Computed values

Al3B3N4As2 [Amm2]
functional: rev-vdW-DF2
reflectance at 589 nm: 24.76 %
refractive index at 589 nm: 2.937
extinction coefficient at 589 nm: 0.338
refractive index at 193 nm: 2.017
extinction coefficient at 193 nm: 1.734

D022 vanadium trialuminide [No. 139], +2.4% shear strain between [100] and [001]
functional: r2SCAN meta-GGA
reflectance at 589 nm: 53.87 %
refractive index at 589 nm: 5.306
extinction coefficient at 589 nm: 2.498
refractive index at 193 nm: 1.075
extinction coefficient at 193 nm: 3.275

Cu5AgP [No. 123], +6.75% shear strain between [110] and [001]
functional: r2SCAN meta-GGA
reflectance at 589 nm: 57.25 %
refractive index at 589 nm: 2.290
extinction coefficient at 589 nm: 3.256
refractive index at 193 nm: 1.266
extinction coefficient at 193 nm: 1.658

ordered CdSe0.8Te0.2 [No. 139]
functional: r2SCAN meta-GGA
reflectance at 589 nm: 33.00 %
refractive index at 589 nm: 3.658
extinction coefficient at 589 nm: 0.378
extinction coefficient at 193 nm: 1.843

Ag2CuIn [No. 123]
functional: r2SCAN meta-GGA
reflectance at 589 nm: 80.11 %
refractive index at 589 nm: 1.014
extinction coefficient at 589 nm: 4.043
refractive index at 193 nm: 0.992
extinction coefficient at 193 nm: 1.481

InGaAl8As4Bi6 [No. 6], on the lattice of InGaAl8As4Sb6
functional: r2SCAN meta-GGA
reflectance at 589 nm: 38.29 %
refractive index at 589 nm: 4.125
extinction coefficient at 589 nm: 0.687
refractive index at 193 nm: 1.038
extinction coefficient at 193 nm: 2.423

PdPtCu2O4 [No. 10], -3% uniaxial strain along [001]
functional: BEEF-vdW
remark: doubtful
reflectance at 589 nm: 62.08 %
refractive index at 589 nm: 1.188
extinction coefficient at 589 nm: 2.783

LaZn2GeC [No. 63], +0.8% biaxial strain in the (001) plane
functional: DFT (PBEsol)
reflectance at 589 nm: 48.60 %
refractive index at 589 nm: 3.197
extinction coefficient at 589 nm: 2.696
refractive index at 193 nm: 1.198
extinction coefficient at 193 nm: 2.024

CaTiN2 [No. 141]
functional: r2SCAN meta-GGA
reflectance at 589 nm: 36.36 %
refractive index at 589 nm: 3.742
extinction coefficient at 589 nm: 1.015
refractive index at 193 nm: 1.612
extinction coefficient at 193 nm: 1.663

C2H3HgClN [No. 11]
functional: TASK
reflectance at 589 nm: 3.635 %
refractive index at 589 nm: 1.464
extinction coefficient at 589 nm: 0.073
refractive index at 193 nm: 1.664
extinction coefficient at 193 nm: 0.633

Ba2Ag4CuGe3 [No. 115]
functional: DFT (PBEsol)
reflectance at 589 nm: 54.10 %
refractive index at 589 nm: 2.184
extinction coefficient at 589 nm: 2.983
refractive index at 193 nm: 1.131
extinction coefficient at 193 nm: 1.813

GeS [Pmma]
functional: rev-vdW-DF2
reflectance at 589 nm: 20.45 %
refractive index at 589 nm: 2.618
extinction coefficient at 589 nm: 0.270
refractive index at 193 nm: 1.508
extinction coefficient at 193 nm: 2.445
observed: GeS (Pnma): refractive index 3.267 (at 589 nm)